{"compound": "ordered Bi₂S₁.₅Te₁.₅", "system": "2D form, in-plane εxx = εyy = +2.4%", "method": "PBEsol", "strain energy Es [meV per atom]": 7.519, "average in-plane stress (tensile positive) [N/m]": 1.773}